First-principles data

Ni-Cu-Zn compound Ni9CuZn2 [P4/mmm]; r²SCAN; magnetisation μ0M 0.41 T; spin polarisation P(EF) -44 %
Mg-Ag-Bi compound Mg2Ag2Bi [P4/mbm]; r²SCAN; real part ε1 of the complex permittivity for 633 nm light -21; absorptive part ε2 of the complex permittivity for 633 nm light 24
Ti2Ni2PdPtAl2 [P-4m2]; r²SCAN; perceptual lightness L* 74; CIELAB red-green coordinate a* -2; CIE b* -2; C*ab 2
vacancy-ordered double perovskite Rb2TiBr6; r2SCAN+rVV10; theoretical smallest valence-to-conduction band separation at the same k-point 1.72 eV
thallium manganese telluride Tl2MnTe2 [Ibam]; r2SCAN+rVV10; electron effective mass me* along the a direction 0.43 m0; electron mass parallel to the c-axis 0.97 m0; effective mass of electrons along the crystallographic b axis 1.2 m0
potassium silver fluoride K6AgF12 [R-3]; r2SCAN shifted to the HSE06 gap; refractive index in the long-wavelength limit 1.49; electronic dielectric constant 2.21; refractive index n (λ = 589 nm) 1.54; long-wavelength birefringence 0.007; 589 nm birefringence 0.020; absorption threshold for vertical transitions at α = 1 μm⁻¹ 2.39 eV
calcium silver oxide CaAg3O4 [Pm-3n]; r²SCAN; bulk modulus B 136 GPa
La6Sn2Te3Se [C2/m]; r2SCAN+rVV10; 5d-projected electron count per La site in the occupied bands 2.1; occupied La 5d band center relative to the Fermi level -2.61 eV; 4f-projected electron count per La site in the occupied bands 0.2; occupied La 4f band center relative to the Fermi level -1.90 eV; 5s-projected electron count per Sn site in the occupied bands 1.3; occupied Sn 5s band center relative to the Fermi level -6.85 eV
Sr3AlAs3 [Cmce]; r2SCAN+rVV10; average electron effective mass 0.59 m0
Sr-Pt-Al compound SrPtAl6 [P4/mmm]; r²SCAN; bulk modulus B 83 GPa
Mn2In2O7 [Fd-3m]; r2SCAN+U; fully spin-polarised energy range at the top of the valence band 0.00 eV; conduction band edge splitting ΔEc between spin channels 0.37 eV
sodium calcium plutonium bromide NaCa2PuBr8 [P2/m]; r2SCAN+U; net magnetization 0.4 μ_B/atom